[LDA] ScGe2SbSe5 (P3m1), -2.25% biaxial strain in the (0001) plane: calculated E_g = 0.28 eV
[r²SCAN] Sr2CoB2O6 (No. 14): net magnetization = 0.00 μB/atom
[GGA-PBEsol] double perovskite Cs2NaBiBr6: lowest zone-center optical phonon frequency (negative if imaginary) = -25.71 1/cm, mean electronic dielectric constant ε_∞ = 3.581, direction-averaged n(0) = 1.892, birefringence n_∥ − n_⊥ relative to the optic axis = 0.000
[GGA-PBEsol] Zr3Si3N8 (R3): calculated density = 4.781 g/cm3, avg. NN distance r_NN = 1.810 Å, lattice parameter a = 9.186 Å, unit-cell parameter c = 6.701 Å, ⟨d_NN⟩ (Zr site, 4-fold coordination) = 2.103 Å
[GFN1-xTB (tight binding)] NbWMo2Se8 (No. 156), -2% equibiaxial strain in (0001): atomic volume = 18.4 A^3/atom
[HSE] zinc-blende scandium(III) nitride: calculated E_g (direct) = 3.614 eV; vs lab value: ScN (rock-salt, Fm-3m): smallest direct gap 2.1 eV
[SevenNet-0 (machine-learned potential)] Ge2SnTiO6 (No. 123) (remark: without LO-TO splitting): top zone-centre optical mode = 865 1/cm
[GGA-PBEsol] GaSnTe2 (No. 123): calculated E_g = 0.00 eV
[HSE06@PBE] Ga6InAlN8 (No. 111), +0.5% equibiaxial strain in (001): calculated E_g (direct) = 2.756 eV
[r²SCAN] ZrMn4Al8 (No. 139), external pressure of 8 GPa: change in cell volume = -4.496 %
[GGA-PBEsol] TaNb2CN2 (No. 71), +1.5% equibiaxial strain in (001): mean density of states in a window of roughly ±0.2 eV centred on E_F = 0.443 states/eV per atom, strain energy = 8.773 meV/atom, mean biaxial stress (tension positive) = 8.760 GPa
[PBE+D3(BJ)] LiTi3Se6 (No. 164): formation energy from the elements = -1.19 eV per atom
[r²SCAN] disilver telluride (Ag2Te) (No. 139): G_VRH = 2.00 GPa, E_VRH = 5.93 GPa, energy relative to the P21/c phase = 43.76 meV/atom, ν_VRH = 0.482, polycrystalline longitudinal elastic wave velocity v_l = 2.747 km s⁻¹, polycrystalline shear wave velocity = 0.513 km s⁻¹
[rev-vdW-DF2] PbSeO3 (P21/m): electron band mass = 0.50 mₑ
[rVV10] ScSnGeSbSe5 (P3m1), +2% biaxial strain in the (0001) plane, other dimensions held: harmonic average of the effective mass of holes over crystal directions = 0.564 mₑ, strain energy = 7.114 meV/atom, mean biaxial stress (tension positive) = 2.073 GPa
[r²SCAN] LaScSb (I4/mmm) (remark: doubtful: it includes the strain energy of another functional's geometry): formation energy from the elements = -1.01 eV per atom